Calculated properties

Ta$_4$Ag$_3$S$_8$ (space group P6$_3$mc, no. 186) was studied in r²SCAN, where its G-modulus equals 37 GPa and its Young's modulus equals 98 GPa.

MoSrBa$_2$O$_6$ (space group P2$_1$/c, no. 14) was studied in r²SCAN, where its G-modulus equals 37 GPa and its Young's modulus equals 101 GPa.

Y$_4$CaN$_4$ (space group I4/m, no. 87) was studied in r²SCAN, where its G-modulus equals 90 GPa and its Young's modulus equals 216 GPa.

GdAl34BN36 (space group P3m1) was studied in r²SCAN, where its G-modulus equals 124 GPa and its Young's modulus equals 307 GPa.

Within r²SCAN, chalcopyrite AgFeSe2 (space group I-42d) is found to have a G-modulus of 13 GPa and a Young's modulus of 37 GPa.

Within r²SCAN, Mg3AgB4 (space group P-6m2) is found to have a G-modulus of 80 GPa and a Young's modulus of 194 GPa.

Within r2SCAN+U, Mn$_8$BeCa$_7$Te$_8$O$_{48}$ (space group P1, no. 1) is found to have a G-modulus of 57 GPa and a Young's modulus of 145 GPa.

Within r2SCAN+rVV10, GdO (space group P3m1, no. 156) is found to have a G-modulus of 35 GPa and a Young's modulus of 94 GPa.

Within r²SCAN, La2NiSiO6 (space group R-3) is found to have a G-modulus of 77 GPa and a Young's modulus of 204 GPa.

Cs2ZnSnSe4 (space group C2/c) was studied in r2SCAN+rVV10, where its G-modulus equals 11 GPa and its Young's modulus equals 28 GPa.

Within r²SCAN, Ti$_2$Si (space group Fddd, no. 70) is found to have a G-modulus of 107 GPa and a Young's modulus of 257 GPa.

Ti3Al7Ge2 (space group C2/m) was studied in r²SCAN, where its G-modulus equals 94 GPa and its Young's modulus equals 223 GPa.

Os$_4$LaCsSi$_4$ (space group P4/mmm, no. 123) was studied in PBEsol, where its G-modulus equals 40 GPa and its Young's modulus equals 99 GPa.

Within r²SCAN, Mg2ZnTe3O12 (space group P-31m) is found to have a G-modulus of 63 GPa and a Young's modulus of 160 GPa.

Within PBEsol, ReZr$_{18}$Sc$_{17}$ (space group P312, no. 149) is found to have a G-modulus of 24 GPa and a Young's modulus of 65 GPa.

Within r2SCAN+D4, TaCu$_2$S$_4$ (space group I$\bar{4}$2m, no. 121) is found to have a G-modulus of 19 GPa and a Young's modulus of 46 GPa.

Li8Ti18N27 (space group P-31m) was studied in r²SCAN, where its G-modulus equals 101 GPa and its Young's modulus equals 250 GPa.

Within r²SCAN, W$_3$Ni$_2$MgBa$_6$O$_{18}$ (space group I4/mmm, no. 139) is found to have a G-modulus of 78 GPa and a Young's modulus of 198 GPa.

SnO2 (space group P-3m1) was studied in r2SCAN+rVV10, where its G-modulus equals 41 GPa and its Young's modulus equals 104 GPa. Experiment gives SnO2 (P42/mnm) a Young's modulus of 236 GPa (298 K). Experiment gives SnO2 (rutile, P42/mnm) a shear modulus of 101.8 GPa.

Within r²SCAN, GaPdLa$_2$ (space group P2$_1$/m, no. 11) is found to have a G-modulus of 19 GPa and a Young's modulus of 51 GPa.

Within r2SCAN+rVV10, CdPd2Te6 (space group C2/m) is found to have a G-modulus of 22 GPa and a Young's modulus of 58 GPa.

BeIr$_5$Mg$_2$B$_2$ (space group P4/mbm, no. 127) was studied in r²SCAN, where its G-modulus equals 115 GPa and its Young's modulus equals 297 GPa.

NiPrSiN (space group P4/nmm, no. 129) was studied in r²SCAN, where its G-modulus equals 78 GPa and its Young's modulus equals 201 GPa.

Ga$_2$Ta$_4$C$_3$ (space group P$\bar{3}$m1, no. 164) was studied in r²SCAN, where its G-modulus equals 102 GPa and its Young's modulus equals 262 GPa.

Within r²SCAN, Ca$_2$SiS$_4$ (space group Pnma, no. 62) is found to have a G-modulus of 21 GPa and a Young's modulus of 55 GPa.

Within r²SCAN, KTa(BO3)2 (space group Pa-3) is found to have a G-modulus of 36 GPa and a Young's modulus of 94 GPa.

In$_2$SrP$_2$ (space group P6$_3$/mmc, no. 194) was studied in r2SCAN+rVV10, where its G-modulus equals 38 GPa and its Young's modulus equals 94 GPa.

Within r²SCAN, Ba$_4$Ce$_4$O$_{13}$ (space group Pm, no. 6) is found to have a G-modulus of 50 GPa and a Young's modulus of 130 GPa.

Cu$_3$La$_2$O$_2$ (space group P$\bar{3}$m1, no. 164) was studied in r²SCAN, where its G-modulus equals 22 GPa and its Young's modulus equals 60 GPa.

Within r2SCAN+rVV10, Ag2SnBr4 (space group I4/mmm) is found to have a G-modulus of 12 GPa and a Young's modulus of 31 GPa.

Al$_2$CrMoTiC$_2$ (space group R3m, no. 160) was studied in r²SCAN, where its G-modulus equals 107 GPa and its Young's modulus equals 265 GPa.

Within r²SCAN, Ir$_2$HfMg (space group Fm$\bar{3}$m, no. 225) is found to have a G-modulus of 108 GPa and a Young's modulus of 276 GPa.